DFT results

compound	symmetry	system	functional	remark	result
CsSn4Bi3	P4/mmm	-	DFT (PBEsol)	-	average volume per atom 36.2 Å³ per atom
SrMnSb	P4/nmm	at p = 4.5 GPa	DFT (PBEsol)	-	average volume per atom 23.7 Å³ per atom
Na2CaMnP2O8	P-3m1	-	DFT (r2SCAN)	-	average volume per atom 11.6 Å³ per atom
Au2AgSn	P4/mmm	-	hybrid DFT (HSE06)	-	formation energy per atom -0.06 eV per atom
AlBrI2	P-1	-	r²SCAN+D3(BJ)	-	average volume per atom 39.3 Å³ per atom
BaRuF6	R-3m	-	SevenNet-0 (machine-learned potential)	-	C44 11.12 GPa; ν_VRH 0.368; speed of sound (longitudinal, polycrystalline) 3.614 km/s; polycrystalline transverse sound velocity 1.653 km/s; ΘD (elastic) 223.0 K
MnCo4Pt	P2/m	-	SevenNet-0 (machine-learned potential)	-	B0 169 GPa
ReW3S7Te	P3m1	-	HSE06+D3(BJ)	-	calculated energy band gap 0.00 eV
Ge3Sn4C3	R3m	at p = 10 GPa	DFT (r2SCAN)	-	lattice parameter a 3.212 angstrom; unit-cell parameter c 58.02 angstrom; density 7.002 g/cm^3; ⟨dNN⟩ 2.142 angstrom; shortest bond length from Sn to its first coordination sphere 2.132 angstrom; maximum distance from Sn to its first-shell neighbors 3.212 angstrom
Ag4Al3	I4mm	+1.2% biaxial strain in the (001) plane	DFT (PBEsol)	-	average volume per atom 16.4 Å³ per atom
ordered MoTe1.75Se0.25	Cm	(100)-plane biaxial strain: -2.4%	DFT (r2SCAN)	doubtful	electron effective mass 0.47 m0
TaCoNi	Cmcm	-	DFT (PBEsol)	-	ΘD (elastic) 385.7 K
Au2CdSiS3Te	Cm	-	PET-MAD-S 1.6 (machine-learned potential)	without LO-TO splitting	maximum zone-center phonon frequency (no LO-TO splitting) 486 cm-1
NbPdSi	Pnma	(010)-plane biaxial strain: -2.4%	DFT (r2SCAN)	-	strain energy per atom 13.72 meV per atom; direction-averaged in-plane stress σip (positive for tension) -6.385 GPa
H8TiN2F6	P-3m1	-	r²SCAN+D3(BJ)	-	formation energy per atom -1.82 eV per atom
RaN2	C2/c	(010)-plane biaxial strain: +1.5%	DFT (r2SCAN)	-	average volume per atom 20.5 Å³ per atom
Sr6SnO8	Fm-3m	-	hybrid DFT (HSE06)	-	average volume per atom 17.4 Å³ per atom
TiTaNbMo6	P312	(0001)-plane biaxial strain: -1.5%	DFT (r2SCAN)	-	lattice parameter a 7.622 angstrom; unit-cell parameter c 2.859 angstrom; density 10.36 g/cm^3; ⟨dNN⟩ 2.694 angstrom; shortest bond length from Mo to its first coordination sphere 2.679 angstrom; maximum distance from Mo to its first-shell neighbors 2.859 angstrom
HfAl2F8	C2/m	+2% (010) biaxial strain, out-of-plane dimension fixed	TM	doubtful	electron effective mass 5.31 m0
NbWCu2Al4	C222	P-4m2 ordering	PET-OMAD-S (machine-learned potential)	-	energy difference ΔE with respect to the C2 ordered configuration 5.053 meV per atom
CdHg3Zn4Se8	P3m1	-	SevenNet-0 (machine-learned potential)	-	average volume per atom 27.0 Å³ per atom
ZnPd2In	Fm-3m	-	DFT (r2SCAN)	-	B0 146 GPa
GaHfZr2N4	P2/m	-	RPA@r²SCAN	doubtful: it includes the strain energy of another functional's geometry	formation energy per atom -1.27 eV per atom
PbSrSbBr	R3m	-	r²SCAN+rVV10	-	average volume per atom 35.6 Å³ per atom
NbFe2Al	P4/mmm	-	MGGAC	-	DOS near EF (about ±0.2 eV) 0.241 states/eV per atom; ⟨vF⟩ 2.915 10⁵ m/s
LaAuSeSO8	P3m1	-	TM	-	calculated energy band gap 1.64 eV
C7H8O2Te	P-1	+0.75% strain applied along the [010] axis	HSE06+D3	-	lattice parameter a 7.882 angstrom; lattice parameter b 8.088 angstrom; unit-cell parameter c 8.097 angstrom; density 2.094 g/cm^3; ⟨dNN⟩ 1.201 angstrom; shortest bond length from O to its first coordination sphere 1.236 angstrom
V5Se2	I4/mmm	+3% shear deformation between [100] and [001]	HSE06+D3(BJ)	-	calculated energy band gap 0.00 eV
Si5Ge6C	Pm	at p = 6 GPa	DFT (r2SCAN)	-	average volume per atom 18.5 Å³ per atom
ordered W0.25Mo0.75N	C2/m	+2% strain applied along the [001] axis	r²SCAN+rVV10	-	DOS near EF (about ±0.2 eV) 0.403 states/eV per atom
C20H20F6O4PS12	P-1	at p = 6 GPa	rVV10	-	wavenumber of the lowest-lying optical phonon at the Brillouin zone centre (negative if imaginary) 51.25 cm-1
Pd6Ni	C2/m	-	EAM (force field)	-	wavenumber of the lowest-lying optical phonon at the Brillouin zone centre (negative if imaginary) 92.95 cm-1